With DD-r2SCAN, we obtain for an aluminum dopant on a silicon site in sinoite (Si2N2O) (ground-state structure at each charge state q) (remark: the supercell may bias an open shell's anisotropy; not checked against measurements) a formation energy sensitivity to equibiaxial tensile strain in the (001) plane for the defect with charge 0, ∂E_form/∂ε of -93 meV/% and a formation energy change per unit tensile strain under [100] uniaxial stress, defect charge 0 of -46 meV/%.
Calculations on a phosphorus dopant on a silicon site adjacent to a carbon dopant on a nitrogen site in β-Si3N4 (ground-state structure at each charge state q) with DD-r2SCAN (remark: the supercell may bias an open shell's anisotropy; not checked against measurements) yield a linear strain dependence of the formation energy under in-plane biaxial tension on (001), defect charge +1, Fermi level pinned at the valence band edge of -123 meV/%, a dE_f/dε for uniaxial stress ∥ [100] (ε > 0 in tension, q = +1, EF = E_VBM, min. over orientations) of -51 meV/% and a strain coefficient of the formation energy (tension positive) for uniaxial loading along [100] with free lateral relaxation, most positive over orientations, charge +1, Fermi level at EV of -27 meV/%.
With r2SCAN, we obtain for Mn on Ga's site in beta-Ga2O3 (C2/m) (in its lowest form at each charge) (remark: the supercell may bias an open shell's anisotropy; not checked against measurements) a linear strain dependence of the formation energy under in-plane biaxial tension on (001), defect charge +1, Fermi level pinned at the valence band edge of 57 meV/% and a formation energy strain slope, uniaxial tension ∥ [100], q = +1, EF − E_VBM = 0 of 21 meV/%.
With HSE06, we obtain for a ruthenium dopant on a hafnium site in m-HfO2 (ground-state structure at each charge state q) (remark: the supercell may bias an open shell's anisotropy; not checked against measurements) a formation energy sensitivity to equibiaxial tensile strain in the (001) plane for the defect with charge 0, ∂E_form/∂ε of 106 meV/% and a formation energy change per unit tensile strain under [100] uniaxial stress, defect charge 0 of 14 meV/%.
Calculations on an oxygen vacancy adjacent to a boron dopant on a silicon site in hafnon (HfSiO4) (ground-state structure at each charge state q) with DD-r2SCAN (remark: the supercell may bias an open shell's anisotropy; not checked against measurements) yield a linear strain dependence of the formation energy under in-plane biaxial tension on (001), defect charge +2, Fermi level pinned at the valence band edge of 10 meV/%, a dE_f/dε for uniaxial stress ∥ [100] (ε > 0 in tension, q = +2, EF = E_VBM, min. over orientations) of -70 meV/% and a strain coefficient of the formation energy (tension positive) for uniaxial loading along [100] with free lateral relaxation, most positive over orientations, charge +2, Fermi level at EV of 79 meV/%.
With HSE06, we obtain for Mg on Si's site in α-quartz SiO2 (P3221) (in its lowest form at each charge) (remark: the supercell may bias an open shell's anisotropy; not checked against measurements) a linear strain dependence of the formation energy under in-plane biaxial tension on (001), defect charge -1, Fermi level pinned at the valence band edge of -82 meV/%, a dE_f/dε for uniaxial stress ∥ [100] (ε > 0 in tension, q = -1, EF = E_VBM, min. over orientations) of -58 meV/% and a strain coefficient of the formation energy (tension positive) for uniaxial loading along [100] with free lateral relaxation, most positive over orientations, charge -1, Fermi level at EV of -5 meV/%.
Calculations on a ruthenium dopant on a zirconium site in monoclinic ZrO2 (ground-state structure at each charge state q) with HSE06 (remark: the supercell may bias an open shell's anisotropy; not checked against measurements) yield a formation energy sensitivity to equibiaxial tensile strain in the (001) plane for the defect with charge 0, ∂E_form/∂ε of 114 meV/% and a formation energy change per unit tensile strain under [100] uniaxial stress, defect charge 0 of 18 meV/%.
With r2SCAN, we obtain for a nitrogen dopant on an oxygen site in MgO (ground-state structure at each charge state q) (remark: the supercell may bias an open shell's anisotropy; not checked against measurements) a linear strain dependence of the formation energy under in-plane biaxial tension on (001), defect charge +1, Fermi level pinned at the valence band edge of -61 meV/%, a dE_f/dε for uniaxial stress ∥ [110] (ε > 0 in tension, q = +1, EF = E_VBM, min. over orientations) of -54 meV/% and a strain coefficient of the formation energy (tension positive) for uniaxial loading along [110] with free lateral relaxation, most positive over orientations, charge +1, Fermi level at EV of -4 meV/%.
With DD-r2SCAN, we obtain for Ni on Y's site in cubic Y2O3 (Ia-3) (in its lowest form at each charge) (remark: the supercell may bias an open shell's anisotropy; not checked against measurements) a (dE_f/dε_∥)_min over orientations, (001) biaxial strain, tension positive, q = 0 of 85 meV/%, a max. slope of formation energy vs. (001) biaxial tensile strain across orientational variants of the defect, charge 0 of 157 meV/%, a strain sensitivity of the defect formation energy under [110] uniaxial tensile stress, signed minimum over orientations (q = 0) of 13 meV/% and a rate of change of the formation energy with uniaxial-stress tensile strain along [110], q = 0, highest value over orientations of 114 meV/%.
Calculations on a nitrogen dopant on an oxygen site adjacent to an aluminum dopant on a zirconium site in ZrHfO4 (No. 7) (ordered alloy, lowest-energy configuration for each charge state) with r2SCAN (remark: the supercell may bias an open shell's anisotropy; not checked against measurements) yield a linear strain dependence of the formation energy under in-plane biaxial tension on (001), defect charge +1, Fermi level pinned at the valence band edge of -2 meV/% and a formation energy strain slope, uniaxial tension ∥ [100], q = +1, EF − E_VBM = 0 of 4 meV/%.
With r2SCAN, we obtain for an oxygen vacancy in cubic In2O3 (ground-state structure at each charge state q) (remark: the supercell may bias an open shell's anisotropy; not checked against measurements) a minimum dE_f/dε over defect orientations for biaxial tensile strain in the (001) plane, q = +1, EF at the VBM of -48 meV/%, a max. slope of formation energy vs. (001) biaxial tensile strain across orientational variants of the defect, q = +1, EF = VBM of -46 meV/%, a dE_f/dε for uniaxial stress ∥ [110] (ε > 0 in tension, q = +1, EF = E_VBM, min. over orientations) of -36 meV/% and a strain coefficient of the formation energy (tension positive) for uniaxial loading along [110] with free lateral relaxation, most positive over orientations, charge +1, Fermi level at EV of 4 meV/%.
With HSE06, we obtain for an oxygen interstitial in α-Al2O3 (No. 167) (ground-state structure at each charge state q) (remark: the supercell may bias an open shell's anisotropy; not checked against measurements) a linear strain dependence of the formation energy under in-plane biaxial tension on (001), defect charge +1, Fermi level pinned at the valence band edge of -176 meV/%, a dE_f/dε for uniaxial stress ∥ [100] (ε > 0 in tension, q = +1, EF = E_VBM, min. over orientations) of -111 meV/% and a strain coefficient of the formation energy (tension positive) for uniaxial loading along [100] with free lateral relaxation, most positive over orientations, charge +1, Fermi level at EV of -37 meV/%.